Calculated properties

pyroxene-type BiGaO₃, (001) facet, 5.0 Å film; HSE; computed band gap: 3.62 eV
lithium chromium pyrophosphate [P2₁], As_O center (site 1 of 7), 1 in 28; HSE; computed widest gap near the Fermi level: 2.554 eV; computed gap between filled and empty levels: 2.554 eV; net spin moment of the cell: 11 μB; largest spin moment on one atom: 3.012 μB